First-principles data

crystal, symmetry, method, width of the hyperbolic frequency range [eV], interband ε_2 averaged over 800–2500 nm
Hf₄C₂SeS, "P6̄m2, No. 187", r²SCAN, 0.00, 31
LaPdAl, Pnma, r²SCAN, 0.00, 41
Ba3Zn5, P63/mmc, r²SCAN, 0.00, 33
Zr₅Bi₃S, "P6₃/mcm, No. 193", r²SCAN, 0.00, 41
Y₂NiAl₇, "I4₁md, No. 109", r²SCAN, 0.00, 44
Sc₂AsSe, "R3̄m, No. 166", r²SCAN, 0.00, 3.5
LaIrZn₁₁, "C2/m, No. 12", r²SCAN, 0.00, 55
YbNiAl, P-62m, r²SCAN, 0.00, 48